Calculated properties

Formula, Space group, Case, Method, Remark, Result
LaNi4B, P6/mmm, "(10-11) surface, ending in half a plane of La over Ni", r²SCAN, -, tensile surface stress averaged over directions 2.1 N/m
alpha-alumina, R-3c, La substituting for Al next to Si substituting for Al, r²SCAN, -, metastable transition level above valence band (+1/0) 6.62 eV; metastable transition level above valence band (0/-1) 5.70 eV; metastable transition level above valence band (-1/-2) 6.75 eV
As2Se3, P-1, "Ge on As's site, site 2i at 0.06 0.13 0.16, in the growth that favours it most", r²SCAN+rVV10 with HSE06 band edges, further charges may be stable, formation energy with Fermi level at valence band top (charge +1) 1.35 eV; formation energy with Fermi level at valence band top (charge 0) 0.95 eV; formation energy with Fermi level at valence band top (charge -1) 1.53 eV
wurtzite AlN, P63mc, Be on Al's site next to Sc on Al's site, HSE06, shallow levels aren't counted, highest stable charge 1 e; lowest stable charge -1 e
Ca3MgPd3, Cmcm, "(010) surface, ending in 2 Ca over Pd and 2 Pd", r²SCAN, -, tensile surface stress averaged over directions 0.9 N/m
orthorhombic CaTiO3, Pnma, Ca on Ti's site, HSE06, "further charges may be stable; By its imaginary polar vibration the perfect crystal would distort at 0 K, and these numbers are for the undistorted form", transition level below conduction band (0/-1) 3.27 eV; transition level above valence band (-1/-2) 0.82 eV; transition level below conduction band (-1/-2) 3.10 eV
columbite magnesium niobate, -, Nb on the Mg site, HSE06, further charges may be stable, zero phonon line (hole capture at charge +2) 3.43 eV; relaxation energy (hole capture at charge +2) 0.84 eV; mean phonon energy (hole capture at charge +2) 92 meV; lower bound on the Huang Rhys factor (hole capture at charge +2) 9.1; classical barrier to nonradiative capture (hole capture at charge +2) 2.00 eV; emission peak if radiative (hole capture at charge +2) 2.59 eV
CuIn3P2Te2(1 1 4), P-4m2, "terminated by CuIn3P2Te2 over CuIn3P2Te2, from the bulk band edges", r²SCAN+rVV10, -, ionization potential 4.77 eV